Calculations on the recoil ejection of Ga from the surface of clean (10-10) surface of GaN (T = 0 K, cell area A = 0.99 nm², outward recoil ⊥ surface, Ga bound to 4 substrate N atoms, height −0.82 Å relative to the topmost atom) with r2SCAN yield a mean length of its Ga-N bonds to the surface (before the kick) of 1.94 Å, a Bader charge of the kicked Ga (before the kick) of 1.62 e and a mean Bader charge of the N bonded to it (before the kick) of -1.56 e.